First-principles data

PBE0 run on lithium sulphide [Fm-3m, cubic], at 4 GPa finished: computed minimum direct band gap = 6.493 eV